Formula & Space group & Theory & Result \\
\hline
Na2Si3O7 & P2_1/c, #14 & r²SCAN & conduction-band density-of-states effective mass 0.52 m_e; effective DOS Nc (T = 300 K) 9.3e+18 cm^-3; energy distance from the lowest conduction band to the next 1.28 eV; hole DOS effective mass 31 m_e; NV (300 K) 4.4e+21 cm^-3; ΔE(VB1–VB2) 0.00 eV \\
SrCr3(P2O7)2 & P2_1/c, #14 & r2SCAN+U & conduction-band density-of-states effective mass 9.4 m_e; effective DOS Nc (T = 300 K) 7.3e+20 cm^-3; separation between the lowest conduction band and the next one of the same spin 0.00 eV; hole DOS effective mass 20 m_e; NV (300 K) 2.2e+21 cm^-3; splitting between the top valence band and the next same-spin band 0.00 eV \\
BaAu2SiSe3S & P1 & r2SCAN+rVV10 & conduction-band density-of-states effective mass 0.29 m_e; effective DOS Nc (T = 300 K) 3.9e+18 cm^-3; energy distance from the lowest conduction band to the next 1.76 eV; effective mass of holes 0.44 m_e; hole DOS effective mass 0.57 m_e; NV (300 K) 1.1e+19 cm^-3 \\
CsZnAlF6 & Imma, #74 & r²SCAN & conduction-band density-of-states effective mass 0.51 m_e; effective DOS Nc (T = 300 K) 9.2e+18 cm^-3; energy distance from the lowest conduction band to the next 2.52 eV; effective mass of holes 3.0 m_e; hole DOS effective mass 3.9 m_e; NV (300 K) 1.9e+20 cm^-3 \\
MnAlCrO4 & Imma & r2SCAN+U & conduction-band density-of-states effective mass 0.68 m_e; effective DOS Nc (T = 300 K) 1.4e+19 cm^-3; separation between the lowest conduction band and the next one of the same spin 0.28 eV; ΔE from CBM to opposite-spin CBM 0.48 eV; effective mass of holes 1.4 m_e; hole DOS effective mass 1.3 m_e \\
PbCl2-type BaBr2 & - & r2SCAN+rVV10 & conduction-band density-of-states effective mass 0.65 m_e; effective DOS Nc (T = 300 K) 1.3e+19 cm^-3; energy distance from the lowest conduction band to the next 0.46 eV; effective mass of holes 2.0 m_e; hole DOS effective mass 5.0 m_e; NV (300 K) 2.8e+20 cm^-3 \\
CaGa2As2O7 & R32, #155 & r²SCAN & conduction-band density-of-states effective mass 5.1 m_e; effective DOS Nc (T = 300 K) 2.9e+20 cm^-3; energy distance from the lowest conduction band to the next 0.83 eV; effective mass of holes 3.8 m_e; hole DOS effective mass 8.9 m_e; NV (300 K) 6.7e+20 cm^-3 \\
Ca2BiF & P4/nmm & r²SCAN & conduction-band density-of-states effective mass 2.0 m_e; effective DOS Nc (T = 300 K) 6.9e+19 cm^-3; energy distance from the lowest conduction band to the next 0.18 eV; effective mass of holes 0.36 m_e; hole DOS effective mass 0.90 m_e; NV (300 K) 2.2e+19 cm^-3 \\
Cs2Zn2CrTe4 & C2/m, #12 & r2SCAN+rVV10 & conduction-band density-of-states effective mass 4.2 m_e; effective DOS Nc (T = 300 K) 2.2e+20 cm^-3; separation between the lowest conduction band and the next one of the same spin 0.59 eV; effective mass of holes 6.6 m_e; hole DOS effective mass 7.8 m_e; NV (300 K) 5.5e+20 cm^-3 \\
C4H4CaO6 & C2/c, #15 & r2SCAN+rVV10 & conduction-band density-of-states effective mass 8.4 m_e; effective DOS Nc (T = 300 K) 6.1e+20 cm^-3; energy distance from the lowest conduction band to the next 0.00 eV; effective mass of holes 5.0 m_e; hole DOS effective mass 6.5 m_e; NV (300 K) 4.1e+20 cm^-3 \\
Ba2Pt3O8 & R-3m, #166 & r²SCAN & conduction-band density-of-states effective mass 8.6 m_e; effective DOS Nc (T = 300 K) 6.3e+20 cm^-3; energy distance from the lowest conduction band to the next 0.48 eV; effective mass of holes 1.6 m_e; hole DOS effective mass 1.7 m_e; NV (300 K) 5.5e+19 cm^-3 \\
Rb3AuBr6 & Immm, #71 & r2SCAN+rVV10 & conduction-band density-of-states effective mass 2.6 m_e; effective DOS Nc (T = 300 K) 1e+20 cm^-3; energy distance from the lowest conduction band to the next 3.33 eV; effective mass of holes 3.5 m_e; hole DOS effective mass 3.5 m_e; NV (300 K) 1.7e+20 cm^-3 \\
Y4Ti3GeO14 & R-3m, #166 & r²SCAN & conduction-band density-of-states effective mass 1.9 m_e; effective DOS Nc (T = 300 K) 6.7e+19 cm^-3; energy distance from the lowest conduction band to the next 0.03 eV; effective mass of holes 1.3 m_e; hole DOS effective mass 2.7 m_e; NV (300 K) 1.1e+20 cm^-3 \\
Li2RaSiS4 & I-42m, #121 & r²SCAN & conduction-band density-of-states effective mass 0.46 m_e; effective DOS Nc (T = 300 K) 7.8e+18 cm^-3; energy distance from the lowest conduction band to the next 1.44 eV; effective mass of holes 1.2 m_e; hole DOS effective mass 1.2 m_e; NV (300 K) 3.2e+19 cm^-3 \\
Hf2ON2 & P1, #1 & r²SCAN & conduction-band density-of-states effective mass 0.68 m_e; effective DOS Nc (T = 300 K) 1.4e+19 cm^-3; energy distance from the lowest conduction band to the next 0.67 eV; effective mass of holes 2.9 m_e; hole DOS effective mass 5.5 m_e; NV (300 K) 3.2e+20 cm^-3 \\
La5Y11O24 & P1, #1 & r²SCAN & conduction-band density-of-states effective mass 0.64 m_e; effective DOS Nc (T = 300 K) 1.3e+19 cm^-3; energy distance from the lowest conduction band to the next 0.55 eV; effective mass of holes 5.4 m_e; hole DOS effective mass 6.4 m_e; NV (300 K) 4.1e+20 cm^-3 \\
alluaudite-type NaCo3(HPO4)2(PO4) & - & r2SCAN+U & conduction-band density-of-states effective mass 23 m_e; effective DOS Nc (T = 300 K) 2.9e+21 cm^-3; separation between the lowest conduction band and the next one of the same spin 0.37 eV; effective mass of holes 18 m_e; hole DOS effective mass 15 m_e; NV (300 K) 1.5e+21 cm^-3 \\
Fr2Te5 & C2/m, #12 & r2SCAN+rVV10 & conduction-band density-of-states effective mass 1.1 m_e; effective DOS Nc (T = 300 K) 2.9e+19 cm^-3; energy distance from the lowest conduction band to the next 0.74 eV; effective mass of holes 0.48 m_e; hole DOS effective mass 0.54 m_e; NV (300 K) 1e+19 cm^-3 \\
Cs3SbS4 & Pnma, #62 & r2SCAN+rVV10 & conduction-band density-of-states effective mass 0.80 m_e; effective DOS Nc (T = 300 K) 1.8e+19 cm^-3; energy distance from the lowest conduction band to the next 0.19 eV; effective mass of holes 11 m_e; hole DOS effective mass 7.3 m_e; NV (300 K) 4.9e+20 cm^-3 \\
CuGaSiSe4 & I-4, #82 & r²SCAN & conduction-band density-of-states effective mass 0.25 m_e; effective DOS Nc (T = 300 K) 3.1e+18 cm^-3; energy distance from the lowest conduction band to the next 0.76 eV; effective mass of holes 1.2 m_e; hole DOS effective mass 3.1 m_e; NV (300 K) 1.3e+20 cm^-3 \\
C14H14N2O & P-1, #2 & r2SCAN+rVV10 & conduction-band density-of-states effective mass 7.6 m_e; effective DOS Nc (T = 300 K) 5.2e+20 cm^-3; energy distance from the lowest conduction band to the next 0.23 eV; effective mass of holes 2.9 m_e; hole DOS effective mass 3.8 m_e; NV (300 K) 1.8e+20 cm^-3 \\
K2AgAlAs2 & Ibam, #72 & r2SCAN+rVV10 & conduction-band density-of-states effective mass 0.16 m_e; effective DOS Nc (T = 300 K) 1.6e+18 cm^-3; energy distance from the lowest conduction band to the next 0.45 eV; effective mass of holes 0.50 m_e; hole DOS effective mass 1.2 m_e; NV (300 K) 3.5e+19 cm^-3 \\
K2PbSnBr6 & R3 & r2SCAN+rVV10 & conduction-band density-of-states effective mass 2.1 m_e; effective DOS Nc (T = 300 K) 7.4e+19 cm^-3; energy distance from the lowest conduction band to the next 0.00 eV; effective mass of holes 0.40 m_e; hole DOS effective mass 0.38 m_e; NV (300 K) 5.8e+18 cm^-3 \\
K4SrP2S8 & Ibam, #72 & r2SCAN+rVV10 & conduction-band density-of-states effective mass 3.4 m_e; effective DOS Nc (T = 300 K) 1.5e+20 cm^-3; energy distance from the lowest conduction band to the next 0.00 eV; effective mass of holes 3.2 m_e; hole DOS effective mass 5.5 m_e; NV (300 K) 3.3e+20 cm^-3 \\